{"formula": "Al5Co4InNi2", "sg": "I4/mmm, No. 139", "xc": "PBEsol", "density of states N(E) averaged over approximately E_F ± 0.4 eV [states/eV per atom]": 0.571, "G_H [GPa]": 78.39, "polycrystalline Young's modulus (Hill) [GPa]": 205.1, "maximum zone-centre vibrational frequency of the computational cell [1/cm]": 369.2, "mixing energy relative to Co2NiAl3 and Co2NiIn3 in the P4/mmm structure [meV/atom]": 41.99, "ν_VRH": 0.308}
{"formula": "NbCo5", "sg": "Cmmm", "xc": "SCAN+rVV10", "density of states N(E) averaged over approximately E_F ± 0.4 eV [states/eV per atom]": 0.638, "DOS spin polarization near E_F [%]": -37.96, "largest atomic spin magnetic moment [Bohr magnetons]": 1.703}
{"formula": "Nb3Se4Ta5", "sg": "I4mm, No. 107", "xc": "rVV10", "density of states N(E) averaged over approximately E_F ± 0.4 eV [states/eV per atom]": 0.616, "G_H [GPa]": 43.58, "polycrystalline Young's modulus (Hill) [GPa]": 109.9, "maximum zone-centre vibrational frequency of the computational cell [1/cm]": 226.0, "mixing energy relative to Ta2Se and Nb2Se in the P4/nmm structure [meV/atom]": -27.53, "ν_VRH": 0.261}
{"formula": "Ag2PbSTe2", "sg": "Cmc2_1, No. 36", "xc": "SCAN+rVV10", "density of states N(E) averaged over approximately E_F ± 0.4 eV [states/eV per atom]": 0.504}
{"formula": "CuInNi2", "sg": "P4/mmm, No. 123", "xc": "vdW-DF2", "density of states N(E) averaged over approximately E_F ± 0.4 eV [states/eV per atom]": 0.596}
{"formula": "Nb3MoS8", "sg": "R3m", "xc": "GFN1-xTB (tight binding)", "remark": "doubtful: it relaxed to a cell whose proportions differ from the given one's by over 8%", "density of states N(E) averaged over approximately E_F ± 0.4 eV [states/eV per atom]": 0.803}
{"formula": "Au3Cu2Ni6Zn", "sg": "C2/m, No. 12", "xc": "mBEEF", "density of states N(E) averaged over approximately E_F ± 0.4 eV [states/eV per atom]": 0.596, "DOS spin polarization near E_F [%]": -54.46, "largest atomic spin magnetic moment [Bohr magnetons]": 0.746}
{"formula": "Ga2AlNAs2", "sg": "Cm", "xc": "rev-vdW-DF2", "density of states N(E) averaged over approximately E_F ± 0.4 eV [states/eV per atom]": 0.097}
{"formula": "MgSe4Te", "sg": "P2/c, No. 13", "xc": "HSE06", "density of states N(E) averaged over approximately E_F ± 0.4 eV [states/eV per atom]": 0.273}
{"formula": "WC-type molybdenum monocarbide", "xc": "SCAN", "density of states N(E) averaged over approximately E_F ± 0.4 eV [states/eV per atom]": 0.211}
{"formula": "AlCW2", "sg": "Cm, No. 8", "xc": "optB86b-vdW", "density of states N(E) averaged over approximately E_F ± 0.4 eV [states/eV per atom]": 0.615}
{"formula": "Ga5Al3N7As", "sg": "P3m1", "xc": "HSE06", "density of states N(E) averaged over approximately E_F ± 0.4 eV [states/eV per atom]": 0.077}